Calculated properties

a mean-field microkinetic model on RPBE//rev-vdW-DF2 (worse than guessing on published processes) gives thermal Rh ALD on a Rh(111) surface with MeCpRh(CHD) as precursor and O₃ as co-reactant (doses: 10 Pa for 2 s then 100 Pa for 10 s, with 5 s purges, chd: 1,3-cyclohexadiene) (remark: this model missed its lab check; the model has no sink for the precursor's carbon, so any that stays limits growth; no growth of Rh, with solid RhO2 favoured; that may be false, as this functional puts deposition too far uphill) a net areal density of Rh atoms added per cycle at 100 °C of 0.00 atoms/nm², a net areal density of Rh atoms added per cycle at 200 °C of 0.00 atoms/nm² and a net areal density of Rh atoms added per cycle at 300 °C of 0.00 atoms/nm².